DFT results

PtAl$_2$ (Fm$\bar{3}$m, cubic), CaF2-type lattice under a superposed hydrostatic pressure of 4 GPa, sheared in the (001) plane in the [110] direction, other stresses relaxed, referenced to the compressed state / PBEsol / true shear stress at a shear strain of 1.4%: 0.68 GPa / true shear stress at a shear strain of 3.5%: 1.59 GPa / true shear stress at a shear strain of 7%: 3.21 GPa
elementary step SiH$_2$I$_2$* → SiH$_2$I* + I* on TaSi$_2$(10$\bar{1}$2) (Si termination) with N(CH$_3$)$_2$ pre-adsorbed at 3.9 per nm², lateral cell area: 1.53 nm² / harmonic transition-state theory on RPBE//rev-vdW-DF2 (remark: the surface itself rearranges; the layer rearranges into a higher form than its reference, and a lower one may exist; an adsorbed state may be short-lived; only an estimate, as no saddle converged) / log10 of the reverse rate constant in s⁻¹ at 300 °C, per site at unit coverages: -4.7
diamond cubic Si (Fd-3m), interstitial C next to interstitial F, net spin 1 μB at charge 0 and 0 μB at charge -1 / DD-r²SCAN (remark: such barriers missed their lab check, and real ones can be far lower) / height of the crossing point above the initial-state minimum in the configuration coordinate diagram, electron capture at q = 0: 0.24 eV / nonradiative electron capture barrier in the Marcus approximation, charge state 0 before capture: 0.23 eV / Marcus-theory energy barrier to hole capture, initial charge -1: 1.00 eV
rutile SnO2 (P42/mnm), Cl on O's site, charge +1 / PBEsol (remark: its small supercell probably lowers the symmetry) / on-site force constant of Cl along the softest direction: 1.7 eV/Å² / on-site IFC of Cl (intermediate axis): 11.5 eV/Å² / maximum principal value of the onsite force-constant tensor Φ$_{ii}$ of the chlorine atom: 22.9 eV/Å²
HfO$_2$ (Pca2$_1$, orthorhombic), fluorine substituting for oxygen complexed with magnesium substituting for hafnium (FO–MgHf), most stable configuration of each charge state / HSE06 (remark: not checked against measurements) / ΔE$_f$ (q = -1, E$_F$ = E$_{VBM}$) at a hydrostatic volume change ΔV/V$_0$ = -1.5%: 16 meV / ΔE$_f$ (q = -1, E$_F$ = E$_{VBM}$) at a hydrostatic volume change ΔV/V$_0$ = +1.5%: -24 meV / E$_{form}$(ε$_{biax}$ = -2%) − E$_{form}$(ε$_{biax}$ = 0), (001) plane, q = -1, E$_F$ = E$_V$: -91 meV / E$_{form}$(ε$_{biax}$ = +2%) − E$_{form}$(ε$_{biax}$ = 0), (001) plane, q = -1, E$_F$ = E$_V$: -10 meV / formation energy change ΔE$_{form}$ at the VBM for defect charge -1 (uniaxial stress ∥ [100], -1% strain): -21 meV / formation energy change ΔE$_{form}$ at the VBM for defect charge -1 (uniaxial stress ∥ [100], +1% strain): 14 meV
SiHCl$_3$(ads) → SiHCl$_2$(ads) + Cl(ads) on NbSi$_2$(10$\bar{1}$2) (Si termination, Br precoverage 6.5 nm⁻²), lateral cell area: 1.53 nm² / RPBE//rev-vdW-DF2 (remark: the surface itself rearranges; the layer rearranges into a higher form than its reference, and a lower one may exist; the clean surface's value is doubtful; it binds differently on the clean surface) / change in transition-state energy from the clean surface, with both energies relative to the gas: 3.43 eV
RhSi (Pnma, orthorhombic), helium in an interstitial position (He$_{i}$), most favorable site, He coordination: 4 Si + 5 Rh, reference state: He(g) / RPBE on rescaled r²SCAN geometries (remark: not checked against measurements) / E$_{sol}$ (no ZPE): 3.76 eV / dissolution energy with r2SCAN zero-point correction: 3.89 eV
ordered ZnSe$_{0.25}$S$_{0.75}$ (P$\bar{4}$3m, cubic), tungsten in an interstitial position (W$_{i}$), alloy with an ordered atomic arrangement / r²SCAN (remark: the spin is unsure; a lower state may be missing) / on-site magnetic moment of W in the +2 charge state, integrated over the PAW sphere: 1.52 μ_B / on-site magnetic moment of W in the +1 charge state, integrated over the PAW sphere: 0.76 μ_B / on-site magnetic moment of W in the -1 charge state, integrated over the PAW sphere: 2.10 μ_B
RuTi (Pm$\bar{3}$m, cubic), vacancy-assisted tantalum migration, on the Ti sublattice, in a pair with one Ti vacancy / RPBE on r²SCAN geometries (remark: the same calculation in r2SCAN missed its lab check) / activation energy for diffusion with a frozen-in vacancy concentration: 3.03 eV
S_1 on Os(0001) / PBEsol (remark: not checked against measurements) / adsorption energy referenced to the isolated gas-phase atom (negative if bound): -6.259 eV
ZrSi$_2$ (Cmcm, orthorhombic), vacancy-assisted osmium migration, Zr-site substitution with a V_Zr partner, c < a < b setting / r²SCAN / Q$_{Bader}$(Os), lowest-energy state: -2.51 e / magnetic moment of Os in the lowest-energy state: 0 μ_B / relaxation volume Ω$_{rel}$ of the lowest-energy state: 2.0 Å3 / nearest osmium-silicon separation in the lowest-energy state: 2.30 angstrom / nearest osmium-zirconium separation in the lowest-energy state: 2.91 angstrom
Cl diffusion along the fcc-Cu (001) Σ5 twist grain boundary / r²SCAN (remark: this method missed its lab check; may depend on the cell's width) / activation energy difference relative to bulk diffusion, along the easiest direction: -0.52 eV / effective boundary activation energy with segregation, Q$_{gb}$ + E$_{seg}$, minus the bulk activation energy (lowest-Q direction): -1.46 eV
bixbyite La$_2$O$_3$, tantalum in an interstitial position (Ta$_{i}$), under the most favourable growth conditions for the dopant, Δμ_Ta = 0 eV relative to the elemental phase / r²SCAN with HSE06 band edges (remark: a lower state may be missing; not checked against measurements) / energy of formation for net charge +3 with the electron chemical potential at the VBM: -6.41 eV / energy of formation for net charge +2 with the electron chemical potential at the VBM: -3.03 eV / energy of formation for net charge +1 with the electron chemical potential at the VBM: 0.97 eV / energy of formation for net charge 0 with the electron chemical potential at the VBM: 5.17 eV / energy of formation for net charge -1 with the electron chemical potential at the VBM: 9.55 eV
zircon-type HfSiO$_4$, vanadium substituting for hafnium, charge -1, spin 1, about Cs symmetry, nucleus: O with 1 Si at 1.59 Å and 1 Hf at 2.00 Å, 2.7 Å from the atom with the most spin / PBEsol on HSE06 geometries / isotropic ¹⁷O HFCC: -8.23 MHz / ¹⁷O anisotropic HFCC A$_{aniso}$ (A∥ = A$_{iso}$ + 2A_aniso): -1.93 MHz / e²qQ/h for ¹⁷O: -3.18 MHz / Voronoi spin population of the atom: 0.026 electrons
β-Si$_3$N$_4$(0001) with 6.0 NH$_2$/nm² and 6.0 NH/nm², band of the N-H stretch of hydrogen-bonded NH2 bonded to Si (the higher in wavenumber of 2 such; one mode per cell) at the reacting site after the step N-HfCl(NH2)2* + NH3 → N-Hf(NH2)3* + HCl (earlier: HfCl4 binds at N-H and loses Cl as HCl, then NH3 replaces the grafted group's Cl with NH2, releasing HCl (twice)), A$_{cell}$ = 1.5 nm² / rev-vdW-DF2 (remark: the product may have lower forms) / ⟨d⟩ of the stretching bonds: 1.034 angstrom
the reaction CH3OH* → CH3O* + H* on Ir(111) precovered with 1.9 (MeCp) per nm², 1.61 nm² cell / rev-vdW-DF2 (remark: this method missed its lab check on clean surfaces' barriers; any barrier to entering the layer is left out) / E$_{TS}$ − E(gas-phase reactant): 0.07 eV
Ta$_2$N (P$\bar{3}$m1, trigonal), freestanding 0.98-nm-thick (0001)-oriented thin film, slab of 6 atomic layers cleaved to leave Ta 1.26 Å above the underlying N plane on each face / RPBE on rescaled r²SCAN geometries (remark: this method missed its lab check on elements' work functions) / work function Φ: 4.74 eV
hydroxylated monoclinic ZrO$_2$ ($\bar{1}$11) facet with 4.5 μ-OH groups per nm², intact adsorbed HfCp2Cl2, adsorbed at a surface density of 0.75 × 10¹⁴ per cm² / r²SCAN on r²SCAN+rVV10 geometries (remark: partly dissociated, with a bond stretched by over 18%; at best metastable, as a reacted form is lower; a bond of the surface opens) / ΔE$_{vac}$ relative to the adsorbate-free surface: 0.19 eV
gaseous CoCp(PF3), name: (cyclopentadienyl)(trifluorophosphine)cobalt / r²SCAN-D4//ωB97X-D3(BJ) (remark: not checked against measurements) / vertical IP: 7.59 eV / electron affinity at the fixed neutral geometry: 0.66 eV / EA_adiab: 1.25 eV / vertical electron detachment energy of the anion: 2.02 eV
amorphous InGaZnO_x (In/Ga/Zn molar ratio 1/3/6), Zn atom (bonded to 3 O; to 4 O without the defect; 2.76 Å from the defect) at an O vacancy (charge +2; the missing O was bonded to 4 Zn; nearest metals Zn at 2.1 Å, Zn at 2.6 Å, Zn at 2.8 Å, Zn at 2.9 Å and Ga at 3.5 Å) / r²SCAN (remark: not checked against measurements; a learned potential made the glass; without the cell's charged background, about 0.2 eV higher per unit of positive charge; with the core hole its sign may differ) / Zn 1s binding energy shift without final-state effects, relative to the Zn average in the defect-free film: 0.97 eV / Zn 1s binding energy shift in the initial-state approximation, relative to the same atom without the defect: 0.92 eV
amorphous In-Ga oxide (In:Ga = 3:1), In atom (bonded to 6 O; 3.31 Å from the defect) at interstitial H (charge -1; as a hydroxyl; nearest metals In at 2.5 Å, In at 2.5 Å, In at 2.8 Å, In at 3.0 Å and In at 3.3 Å) / r²SCAN (remark: such values missed their lab check, which had only other elements; a learned potential made the glass; it may ionize in a larger cell; metals trap two of the electrons, and in HSE06 such forms are almost never as stable as charge +1; includes a lasting rearrangement of the glass) / C_Q (e²qQ/h) of ¹¹⁵In: 159 MHz / η$_Q$: 0.49
adsorbate-free Pd(111), C atom (in C6H18N3Si; bonded to 3 H and N; 4.7 Å above the adsorbate-free surface's top heavy atom; one of 5 alike) of reacted SiH(NMe2)3 (split into C6H18N3Si (on Pd) and H (on Pd)), adsorbed at a surface density of 0.95 × 10¹⁴ per cm² / r²SCAN ΔSCF on r²SCAN+rVV10 geometries (remark: its lab check passed, but had no case like this; other products may be lower; the hole is probably overscreened in this small cell; a charge-transfer final state, so the main line may lie higher) / C 1s core-level binding energy (CLBE, Fermi-level reference, aligned to one measured peak): 286.10 eV
6.25 cat.% Gd + 3.12 cat.% Ti co-doped tetragonal Hf$_{0.5}$Zr$_{0.5}$O$_2$ (P42/nmc) with compensating O vacancies on 1.56% of O sites, 0 GPa, Zr$_{15}$Hf$_{14}$Gd$_2$TiO$_{63}$ quasirandom supercell, single configuration / HSE06 (remark: not checked against measurements) / average high-frequency dielectric constant ε$_∞$: 4.58
rock-salt phase of AlN containing 2.08 at.% Si (cation basis) and 2.08 at.% C (anion basis), 0 GPa, Al$_{47}$SiCN$_{47}$ quasirandom supercell, single configuration / r²SCAN+rVV10 / Al effective coordination number: 6.0 / mean bond length around Al: 2.019 angstrom / Si effective coordination number: 5.9 / mean bond length around Si: 1.959 angstrom / N effective coordination number: 6.0 / mean bond length around N: 2.018 angstrom